Computed values

W3Mo2Ni (Amm2), (010) surface, 9.7 Å film | r2SCAN+rVV10 | N(E) within ~0.2 eV of E_F 0.843 states/eV per atom